Task: estimate the r2SCAN+rVV10 result for the band of the rock of NH2 bonded to two Si (one mode per cell) at the reacting site after the step N-H* + MoF6 → N-MoF5* + HF on (0001)-oriented β-Si3N4 with 6.0 NH2 and 6.0 NH surface species per nm² (computational cell 1.5 nm² in area) (remark: such values missed their lab check in r2SCAN+rVV10; the product may have lower forms; less sure, as it couples to atoms that were held).
Answer: harmonic frequency 774 cm⁻¹

Q: What does rev-vdW-DF2 give for the band of the antisymmetric C-H stretch of CH3 bonded to C (2 modes per cell) at the reacting site after the step O-H* + Si(nPr)(OMe)3 → O-Si(nPr)(OMe)2* + MeOH on (101) surface of α-cristobalite SiO2 with 4.9 Q³ silanols/nm² (computational cell 1.6 nm² in area) (remark: such values missed their lab check in r2SCAN+rVV10; the product may have lower forms)?
A: The harmonic vibrational frequency (intensity-weighted average) is 3004 cm⁻¹.

Task: estimate the PBEsol result for the band of the Si-H stretch of SiH bonded to Ge and two Si (one mode per cell) at the reacting site after the step SiH2Cl2(g) → SiHCl2* + H* (at the two atoms of one dimer (bare Si and bare Ge)) on clean 2×1-reconstructed Si(001) surface (computational cell 2.4 nm² in area) (remark: the product may have lower forms).
Answer: harmonic frequency 2096 cm⁻¹

Task: estimate the PBEsol result for the band of the bend of OH bonded to two Hf (the higher in wavenumber of 2 such; 2 modes per cell) at the reacting site before the step OH* + EtSH → SEt* + H2O on OH-covered monoclinic HfO2(-111) (2.3 terminal OH nm⁻², 2.3 bridging OH nm⁻²) (computational cell 1.3 nm² in area) (remark: such values missed their lab check in r2SCAN+rVV10).
Answer: harmonic vibrational frequency (intensity-weighted average) 1139 cm⁻¹

Task: estimate the r2SCAN+rVV10 result for the band of the antisymmetric N-H stretch of NH2 bonded to Al (one mode per cell) at the reacting site after the step N-H* + Hf(NEtMe)4 → N-Hf(NEtMe)3* + HNEtMe on AlN(10-10), with one NH2 on each top Al and one H on each top N (0.9 nm² cell) (remark: noisy force constants; the product may have lower forms).
Answer: harmonic frequency 3578 cm⁻¹, Morse-estimated fundamental ν01 3419 cm⁻¹ and harmonic wavenumber ν̃ of the deuterated analogue (D instead of H) 2632 cm⁻¹